DFT results

rhombohedral InAlO3 (space group R3m), (11-20) biaxial strain, ε = -1% | GGA-PBEsol (remark: doubtful) | hole eff. mass (directional harmonic avg.) 1.472 m_0
rhombohedral WNi (space group R-3m) | EAM (force field) | bulk modulus B0 136 GPa
trigonal SnGe (space group P3m1), (0001) biaxial strain, ε = +2% | r²SCAN | length of lattice vector a 4.403 Å | c 14.22 Å | D_calc 5.324 g/cm3 | ⟨dNN⟩ 2.623 Å | smallest first-neighbour distance of germanium 2.498 Å | maximum distance from Ge to its first-shell neighbors 2.684 Å
Pt5Te4 (space group P21/c) | r²SCAN | mean distance d_avg of the 4 nearest atoms from the Te site 2.636 Å